According to r2SCAN, Mg5CdO6 in P-3m1 (temperature: 300) has a lattice thermal conductivity along c at 300 K by the Boltzmann equation in r2SCAN of 6.91 W/(m K).
According to r2SCAN, sulvanite Cu3NbTe4 has an electronic permittivity by r2SCAN of 8.96.
At the r2SCAN level, CuCd2GaTe4 in I-42m shows a magnetic moment of 0.00 μB/atom.
According to r²SCAN+rVV10, Pd3Re in C2/m has a ratio of the second-greatest to the greatest of the three principal plasma energies of 0.74, a share of sunlight that a flat surface absorbs of 30 %, a transmittance of daylight through a film 10 nm thick of 11 %, a plasmonic quality −ε1/ε2 at 1064 nm of 0.21, a reflectance at 1064 nm of 73 % and a contrast of the reflectance between polarisations at 1064 nm of 10 points.